Computed values

GLLB-SC predicts that Ga3PAs2 [Pmm2, No. 25] has a hole mass (harmonic mean over directions) of 0.161 m_e.
vdW-DF-C09 predicts that palladium monosilicide (PdSi) [P213, No. 198] has a formation energy of -0.4 eV per atom. As measured, PdSi (Pnma) has a formation enthalpy of -57.7 kJ/mol (298 K).
MACE-MPA-0 (machine-learned potential) gives PtNi7Ge2Si6 [Pm] (+2.4% biaxial strain in the (010) plane) an energy relative to the unstrained cell of 5.899 meV/atom and a mean in-plane stress, positive in tension of 3.043 GPa.
r2SCAN predicts that Cu3Ag3Sn2 [P4mm, No. 99] (biaxially strained by -4.5% in the (001) plane) has a strain normal to the (001) plane of 8.534 %.
PBE gives Dy3Ni4As4 [Pmmm, No. 47] a formation energy of -0.9 eV per atom.
PBEsol gives GaB2N2P [P3m1, No. 156] a lowest optical phonon at the zone centre (negative if imaginary) of 165.4 cm⁻¹.
RPBE predicts that Li2TaNbO6 [R3, No. 146] (remark: doubtful) has a mean electron effective mass of 2.77 electron masses.
PBE gives ZnHgSeTe [Pmm2] (-0.5% biaxial strain in the (100) plane) a volume of 30 Å³ per atom.